Relaxed structures from a DFT study of interstitial H at the P core of the 30° Shockley partial in GaP (F-43m)

They can include metastable forms and reference structures, such as a clean host or a free molecule. Learned potentials proposed many of the starting structures, and made any amorphous part.

The defect in the dipole's cell (Ga288HP288, charge +3), relaxed in r2SCAN:
577
Lattice="20.6184 -18.908 0.9328 19.5518 18.908 -0.8187 0 0 15.4207" pbc="T T T"
P 12.014 9.038 -0.34
Ga 27.622 9.826 -0.27
P 16.538 5.895 -0.169
Ga 25.437 6.681 -0.19
P 18.741 9.034 -0.156
P 25.411 9.034 -0.197
Ga 14.264 9.817 -0.224
P 14.284 12.185 -0.205
P 21.077 2.742 -0.052
Ga 16.617 3.539 -0.1
Ga 23.286 3.535 -0.078
P 23.225 5.89 -0.135
Ga 18.771 6.676 -0.137
Ga 20.968 9.816 -0.149
P 20.969 12.176 -0.121
Ga 16.529 12.964 -0.132
Ga 23.19 12.958 -0.146
P 16.587 15.33 -0.053
P 23.211 15.319 -0.078
Ga 18.833 16.129 -0.026
P 18.981 -0.4 0.082
Ga 14.642 0.383 0.074
Ga 21.196 0.386 0.068
P 16.894 -3.544 0.215
Ga 19.111 -2.757 0.185
Ga 25.838 -2.755 0.246
P 12.484 -0.457 0.16
Ga 12.501 -2.829 0.285
P 28.166 -6.674 0.392
P 30.424 -3.468 0.393
Ga 10.316 -6.062 0.453
Ga 30.406 -5.864 0.485
P 10.347 -3.745 0.461
P 8.071 -6.741 0.573
Ga 5.864 -2.795 0.684
H 10.633 2.692 0.667
Ga 32.697 -2.782 0.779
P 5.91 -0.409 0.816
Ga 3.755 0.419 0.919
P 32.964 -0.408 1.097
P 39.628 -0.409 1.054
Ga 37.428 0.403 1.108
P 4.047 2.77 1.144
Ga 6.3 3.563 1.225
P 6.363 5.914 1.307
Ga 33.221 3.642 1.394
Ga 30.983 0.64 1.509
P 33.212 5.975 1.459
Ga 8.603 6.664 1.511
P 9.223 -0.6 1.634
P 30.995 2.92 1.592
Ga 28.761 6.725 1.621
P 28.749 9.068 1.639
Ga 10.894 9.843 1.565
P 13.171 5.885 1.666
P 26.56 5.912 1.734
Ga 15.415 6.681 1.744
P 15.389 9.04 1.718
Ga 24.299 9.814 1.739
Ga 13.369 3.539 1.799
Ga 26.597 3.56 1.776
P 19.887 5.889 1.8
Ga 22.108 6.675 1.79
P 22.08 9.031 1.775
Ga 17.627 9.82 1.769
P 17.637 12.181 1.797
P 24.295 12.17 1.764
Ga 19.869 12.966 1.816
P 17.735 2.745 1.856
P 24.407 2.747 1.856
Ga 19.957 3.533 1.862
P 19.917 15.328 1.892
Ga 22.145 16.127 1.877
P 22.346 -0.403 1.998
P 28.996 -0.388 1.983
Ga 17.876 0.39 2.008
Ga 24.555 0.393 1.971
P 11.222 2.558 1.962
P 18.011 -16.14 2.106
Ga 20.237 -15.339 2.078
P 20.244 -3.542 2.119
Ga 15.787 -2.768 2.146
Ga 22.466 -2.76 2.124
P 15.666 -0.408 2.052
Ga 11.37 0.215 2.092
P 20.295 -12.98 2.156
Ga 15.882 -12.168 2.208
Ga 22.525 -12.192 2.168
P 15.874 -9.819 2.241
P 22.55 -9.831 2.2
Ga 18.096 -9.038 2.2
Ga 24.783 -9.049 2.245
P 18.073 -6.682 2.191
P 24.783 -6.684 2.225
Ga 20.296 -5.9 2.177
P 13.581 -3.571 2.234
P 26.993 -3.531 2.215
Ga 13.618 -5.929 2.266
Ga 27.02 -5.902 2.296
Ga 9.191 -2.9 2.316
Ga 29.238 -2.754 2.271
P 29.275 -9.868 2.391
Ga 11.421 -9.073 2.369
P 11.407 -6.726 2.4
P 31.529 -6.682 2.448
Ga 6.957 -5.964 2.511
Ga 33.782 -5.93 2.645
P 6.975 -3.611 2.56
Ga 7.212 0.382 2.632
P 33.827 -3.556 2.718
Ga 36.092 -2.783 2.81
P 2.729 -0.411 2.851
Ga 0.531 0.403 2.904
P 36.267 -0.41 3.006
Ga 34.095 0.453 3.066
P 7.497 2.707 3.113
P 34.249 2.801 3.307
P 9.776 5.832 3.447
Ga 32.107 6.725 3.415
Ga 9.745 3.453 3.546
Ga 29.849 3.65 3.548
P 29.879 5.978 3.54
P 12.016 9.034 3.516
Ga 12.021 6.657 3.569
Ga 14.26 9.821 3.633
Ga 27.631 9.834 3.578
P 27.699 2.782 3.72
P 16.537 5.888 3.69
P 23.229 5.893 3.717
Ga 18.769 6.676 3.72
Ga 25.439 6.689 3.666
P 18.743 9.034 3.7
P 25.416 9.042 3.657
Ga 20.972 9.819 3.706
P 14.276 12.192 3.653
P 20.98 12.181 3.733
Ga 16.521 12.966 3.723
Ga 23.205 12.968 3.707
P 14.42 2.73 3.767
P 21.081 2.744 3.801
Ga 16.641 3.531 3.785
Ga 23.287 3.538 3.776
P 16.57 15.332 3.802
P 23.256 15.333 3.773
Ga 18.812 16.127 3.828
P 19.015 -0.404 3.928
P 25.662 -0.406 3.931
Ga 21.219 0.389 3.909
Ga 27.838 0.442 3.884
P 21.329 -16.139 3.998
Ga 16.929 -15.329 4.05
Ga 23.564 -15.339 4.014
Ga 19.122 -2.761 4.038
Ga 14.513 0.372 3.963
P 16.964 -12.972 4.124
P 23.632 -12.981 4.098
Ga 19.19 -12.186 4.092
P 19.201 -9.827 4.125
Ga 21.429 -9.044 4.125
P 21.416 -6.684 4.112
Ga 16.958 -5.91 4.122
Ga 23.646 -5.907 4.138
P 16.909 -3.552 4.069
P 23.6 -3.545 4.073
Ga 25.83 -2.765 4.111
P 12.285 -0.483 4.12
Ga 25.868 -12.196 4.169
P 25.909 -9.833 4.185
Ga 14.763 -9.053 4.182
P 14.742 -6.701 4.18
Ga 12.463 -2.826 4.174
P 12.547 -9.846 4.264
Ga 28.151 -9.057 4.295
P 28.164 -6.679 4.25
Ga 10.262 -5.909 4.317
Ga 30.406 -5.878 4.348
P 10.228 -3.519 4.333
P 30.424 -3.482 4.27
P 8.062 -6.723 4.426
Ga 5.935 -2.796 4.534
Ga 32.695 -2.775 4.646
P 6.184 -0.426 4.629
Ga 3.935 0.394 4.74
P 39.556 -0.409 4.907
P 32.938 -0.399 4.968
Ga 37.358 0.407 4.968
P 4.088 2.757 4.985
Ga 6.341 3.533 5.048
P 6.39 5.898 5.152
Ga 33.21 3.639 5.275
P 33.207 5.973 5.331
Ga 8.638 6.659 5.342
Ga 10.894 9.845 5.418
Ga 30.961 0.641 5.453
P 10.955 2.661 5.528
P 30.982 2.923 5.474
P 13.155 5.871 5.524
Ga 28.753 6.73 5.487
P 28.746 9.072 5.489
Ga 13.209 3.506 5.625
P 26.553 5.915 5.589
Ga 15.401 6.667 5.599
Ga 22.111 6.673 5.646
P 15.384 9.031 5.57
P 22.079 9.029 5.63
Ga 17.623 9.815 5.622
Ga 24.298 9.809 5.595
P 17.637 12.178 5.646
P 24.289 12.163 5.624
P 17.758 2.742 5.724
P 24.393 2.747 5.712
Ga 19.971 3.533 5.725
Ga 26.581 3.565 5.653
P 19.891 5.889 5.654
Ga 19.87 12.966 5.665
P 19.92 15.329 5.733
Ga 22.148 16.132 5.714
Ga 17.897 0.386 5.836
Ga 24.514 0.392 5.835
Ga 20.225 -15.338 5.933
P 15.695 -0.415 5.862
P 22.316 -0.407 5.857
P 28.969 -0.396 5.855
P 17.994 -16.139 5.965
P 20.287 -12.98 6.012
Ga 22.517 -12.188 6.024
Ga 20.291 -5.903 6.035
P 20.237 -3.545 5.979
Ga 15.794 -2.774 5.99
Ga 22.457 -2.763 5.981
Ga 15.877 -12.169 6.071
P 15.87 -9.82 6.104
P 22.546 -9.829 6.055
Ga 18.092 -9.04 6.059
Ga 24.78 -9.049 6.102
P 18.068 -6.684 6.053
P 24.779 -6.686 6.081
Ga 13.626 -5.944 6.116
P 13.595 -3.592 6.075
P 26.985 -3.536 6.076
Ga 29.229 -2.761 6.144
Ga 11.179 0.348 6.077
P 29.279 -9.871 6.242
Ga 11.42 -9.079 6.192
P 11.41 -6.734 6.193
Ga 27.016 -5.906 6.155
P 31.53 -6.681 6.309
Ga 6.951 -5.976 6.377
Ga 9.161 -2.896 6.38
Ga 33.778 -5.916 6.506
P 6.952 -3.628 6.452
P 33.816 -3.541 6.59
P 2.75 -0.403 6.634
Ga 36.083 -2.775 6.67
Ga 0.545 0.404 6.702
Ga 7.085 0.405 6.677
P 36.23 -0.404 6.879
Ga 34.037 0.441 7.005
P 7.461 2.735 6.994
P 9.156 -0.603 7.069
P 34.234 2.795 7.182
P 9.766 5.844 7.308
Ga 32.09 6.743 7.283
Ga 9.752 3.463 7.351
Ga 29.849 3.645 7.446
P 29.868 5.981 7.398
Ga 12.01 6.662 7.419
P 12.016 9.039 7.37
Ga 27.622 9.825 7.432
P 16.538 5.894 7.542
Ga 25.435 6.682 7.528
P 25.411 9.033 7.513
Ga 14.261 9.821 7.483
P 14.284 12.19 7.501
P 14.383 2.736 7.579
P 27.691 2.779 7.573
Ga 16.609 3.539 7.618
Ga 23.287 3.534 7.642
P 23.225 5.889 7.575
Ga 18.769 6.675 7.574
P 18.741 9.033 7.554
Ga 20.968 9.815 7.561
P 20.968 12.174 7.587
Ga 16.528 12.967 7.574
Ga 23.188 12.956 7.562
P 16.586 15.33 7.647
P 23.209 15.316 7.628
Ga 27.799 0.433 7.74
P 21.08 2.74 7.666
Ga 18.829 16.13 7.675
P 21.335 -16.141 7.839
Ga 23.574 -15.343 7.847
P 18.982 -0.403 7.795
P 25.625 -0.405 7.771
Ga 14.637 0.391 7.786
Ga 21.195 0.384 7.775
Ga 16.909 -15.334 7.911
P 23.638 -12.983 7.941
Ga 19.184 -12.189 7.948
P 16.895 -3.547 7.931
P 23.591 -3.548 7.927
Ga 19.111 -2.76 7.897
P 12.48 -0.448 7.88
P 16.96 -12.977 7.983
Ga 25.879 -12.209 8.006
P 19.2 -9.831 7.981
P 25.911 -9.841 8.035
Ga 14.753 -9.048 8.044
Ga 21.426 -9.046 7.98
P 14.731 -6.695 8.046
P 21.413 -6.688 7.967
Ga 16.949 -5.905 7.981
Ga 23.641 -5.908 7.993
Ga 12.498 -2.817 8.005
Ga 25.816 -2.76 7.966
P 12.528 -9.816 8.123
Ga 28.152 -9.059 8.143
P 28.164 -6.681 8.106
P 30.427 -3.473 8.132
Ga 10.318 -6.063 8.163
Ga 30.404 -5.864 8.204
P 10.349 -3.748 8.173
P 8.072 -6.743 8.278
Ga 5.861 -2.797 8.391
Ga 32.695 -2.712 8.522
P 5.899 -0.417 8.518
Ga 3.751 0.421 8.619
P 39.619 -0.407 8.742
Ga 37.416 0.401 8.796
P 4.048 2.77 8.846
P 32.846 -0.354 8.892
Ga 6.312 3.545 8.9
P 6.376 5.905 9.014
Ga 33.163 3.622 9.146
P 33.202 5.962 9.183
Ga 8.627 6.665 9.189
P 9.21 -0.607 9.332
P 10.992 2.688 9.325
P 30.954 2.894 9.333
Ga 28.748 6.748 9.339
P 28.743 9.086 9.347
Ga 10.892 9.851 9.269
P 13.164 5.889 9.371
P 26.557 5.91 9.448
P 15.387 9.038 9.423
Ga 13.22 3.53 9.46
Ga 26.601 3.555 9.522
P 19.887 5.888 9.51
Ga 15.405 6.676 9.452
Ga 22.109 6.673 9.503
P 22.079 9.03 9.486
Ga 17.624 9.818 9.477
Ga 24.299 9.813 9.45
P 17.636 12.18 9.503
P 24.293 12.169 9.473
Ga 19.868 12.966 9.524
P 28.884 -0.397 9.648
P 17.729 2.744 9.57
P 24.405 2.747 9.574
Ga 19.953 3.531 9.578
P 19.914 15.328 9.596
Ga 22.141 16.124 9.581
P 22.32 -0.408 9.712
Ga 11.301 0.364 9.726
Ga 17.875 0.39 9.722
Ga 24.518 0.391 9.693
P 18.002 -16.143 9.81
Ga 20.225 -15.341 9.776
P 20.238 -3.547 9.832
Ga 22.457 -2.764 9.837
P 15.661 -0.401 9.766
P 20.29 -12.983 9.862
Ga 15.869 -12.176 9.927
Ga 22.519 -12.193 9.87
P 22.544 -9.834 9.907
Ga 24.776 -9.051 9.948
Ga 18.091 -9.043 9.913
P 18.071 -6.687 9.904
P 24.773 -6.69 9.933
Ga 20.292 -5.904 9.889
P 13.578 -3.56 9.949
P 26.969 -3.541 9.926
Ga 15.785 -2.76 9.858
Ga 30.935 0.634 9.944
P 15.871 -9.826 9.956
Ga 13.616 -5.92 9.982
Ga 27.006 -5.903 10.003
Ga 9.188 -2.896 10.022
Ga 29.196 -2.726 9.975
P 29.275 -9.865 10.097
Ga 11.42 -9.068 10.083
P 11.407 -6.721 10.112
P 31.534 -6.677 10.16
Ga 6.956 -5.967 10.218
P 6.972 -3.615 10.266
Ga 7.203 0.382 10.324
Ga 33.786 -5.92 10.352
P 33.841 -3.554 10.426
Ga 36.107 -2.781 10.518
P 2.722 -0.413 10.549
Ga 0.526 0.402 10.598
P 36.332 -0.42 10.709
Ga 34.148 0.375 10.786
P 7.476 2.708 10.819
P 34.252 2.759 11.016
Ga 9.75 3.455 11.126
Ga 32.098 6.735 11.13
P 9.765 5.843 11.152
P 12.015 9.039 11.222
Ga 29.881 3.71 11.27
P 29.861 6.027 11.255
Ga 12.011 6.664 11.264
Ga 14.262 9.82 11.338
Ga 27.629 9.841 11.292
P 14.35 2.739 11.434
P 27.732 2.762 11.43
P 16.532 5.888 11.396
P 23.23 5.893 11.431
Ga 18.766 6.673 11.429
Ga 25.441 6.69 11.38
P 18.741 9.033 11.409
P 25.416 9.044 11.369
Ga 20.969 9.818 11.416
P 14.282 12.187 11.356
P 20.977 12.18 11.442
Ga 16.525 12.964 11.433
Ga 23.202 12.967 11.417
P 21.081 2.743 11.515
Ga 16.594 3.529 11.475
Ga 23.289 3.536 11.493
P 16.579 15.326 11.511
P 23.249 15.332 11.482
Ga 18.819 16.125 11.537
P 19.014 -0.404 11.644
P 25.615 -0.407 11.647
Ga 21.218 0.388 11.632
Ga 27.802 0.384 11.588
P 21.314 -16.14 11.696
Ga 23.542 -15.335 11.697
Ga 14.483 0.388 11.663
Ga 16.909 -15.34 11.758
P 16.965 -12.981 11.834
P 23.628 -12.978 11.799
Ga 19.187 -12.191 11.8
P 19.201 -9.832 11.835
Ga 21.427 -9.047 11.834
P 21.413 -6.688 11.824
Ga 16.959 -5.906 11.833
Ga 23.641 -5.91 11.848
P 23.59 -3.551 11.785
P 16.909 -3.549 11.78
Ga 19.122 -2.761 11.751
Ga 25.814 -2.76 11.821
P 12.232 -0.412 11.777
Ga 25.863 -12.188 11.852
P 25.907 -9.825 11.888
Ga 14.764 -9.047 11.893
P 14.744 -6.696 11.89
Ga 12.442 -2.773 11.863
P 12.549 -9.836 11.976
Ga 28.145 -9.034 11.984
P 28.168 -6.661 11.952
Ga 10.261 -5.901 12.027
Ga 30.411 -5.844 12.047
P 10.223 -3.508 12.041
P 30.442 -3.451 11.961
P 8.062 -6.715 12.137
Ga 5.929 -2.804 12.238
P 6.17 -0.432 12.322
Ga 32.734 -2.746 12.355
Ga 3.919 0.388 12.444
Ga 31.016 0.63 12.445
P 39.589 -0.413 12.619
P 33.067 -0.416 12.729
Ga 37.402 0.402 12.671
P 4.034 2.755 12.678
Ga 6.256 3.549 12.687
P 6.368 5.91 12.848
Ga 33.196 3.628 12.963
P 33.215 5.968 13.032
Ga 8.601 6.72 12.996
P 31.003 2.876 13.136
Ga 10.897 9.855 13.121
P 10.945 2.66 13.176
P 13.157 5.881 13.221
Ga 28.75 6.749 13.2
P 28.744 9.087 13.207
Ga 13.207 3.525 13.326
Ga 26.604 3.554 13.337
P 26.558 5.911 13.301
Ga 15.407 6.671 13.307
P 15.384 9.033 13.279
P 22.079 9.03 13.341
Ga 17.624 9.816 13.333
Ga 24.297 9.811 13.305
P 24.288 12.166 13.335
P 17.738 2.744 13.415
P 24.407 2.748 13.427
Ga 19.958 3.533 13.428
P 19.888 5.889 13.364
Ga 22.11 6.674 13.355
P 17.638 12.178 13.359
Ga 19.87 12.966 13.377
P 19.92 15.329 13.448
Ga 22.148 16.131 13.427
P 29.088 -0.341 13.486
Ga 17.887 0.389 13.543
Ga 20.227 -15.337 13.64
P 15.681 -0.409 13.559
P 22.324 -0.405 13.583
Ga 24.525 0.393 13.561
P 18.003 -16.14 13.667
P 20.291 -12.979 13.72
Ga 22.518 -12.186 13.729
Ga 20.294 -5.902 13.746
P 20.239 -3.544 13.692
Ga 15.789 -2.768 13.695
Ga 22.46 -2.762 13.695
Ga 15.879 -12.169 13.775
P 15.875 -9.819 13.812
P 22.549 -9.827 13.764
Ga 18.095 -9.039 13.769
Ga 24.782 -9.043 13.807
P 18.072 -6.683 13.763
P 24.785 -6.68 13.789
Ga 13.622 -5.929 13.817
P 13.584 -3.572 13.762
P 26.998 -3.523 13.774
Ga 29.23 -2.69 13.806
Ga 11.162 0.342 13.785
P 29.269 -9.83 13.939
Ga 11.42 -9.07 13.902
P 11.409 -6.725 13.903
Ga 27.021 -5.892 13.857
P 31.533 -6.672 14.011
Ga 6.951 -5.974 14.09
Ga 9.159 -2.895 14.089
Ga 33.788 -5.93 14.212
P 6.949 -3.624 14.162
P 33.841 -3.564 14.287
Ga 36.103 -2.779 14.382
P 2.755 -0.403 14.354
Ga 0.549 0.403 14.424
Ga 7.076 0.372 14.365
Ga 9.432 3.697 14.542
P 36.315 -0.414 14.597
Ga 34.144 0.435 14.639
P 7.324 2.736 14.658
P 9.157 -0.596 14.791
P 34.261 2.79 14.865
P 9.74 5.937 14.992
Ga 32.099 6.748 14.972
Ga 29.884 3.634 15.06
P 29.882 5.974 15.098
Ga 12.038 6.662 15.119
P 14.388 2.731 15.277
P 27.722 2.784 15.275
Ga 27.897 0.438 15.372
P 25.701 -0.397 15.486
P 21.331 -16.14 15.554
Ga 16.928 -15.331 15.615
Ga 23.566 -15.339 15.564
P 23.608 -3.54 15.638
P 16.97 -12.974 15.689
P 23.633 -12.981 15.652
Ga 19.193 -12.186 15.658
Ga 25.87 -12.201 15.711
P 19.207 -9.827 15.691
P 25.91 -9.836 15.746
Ga 14.756 -9.043 15.746
Ga 21.433 -9.042 15.691
P 14.73 -6.689 15.746
P 21.422 -6.683 15.678
Ga 16.95 -5.903 15.688
Ga 23.651 -5.902 15.703
P 12.531 -9.813 15.829
Ga 28.148 -9.053 15.858
